HSE06 run on Cd₅HgS₄Te₂ (space group P3m1) finished: computed band gap = 0.43 eV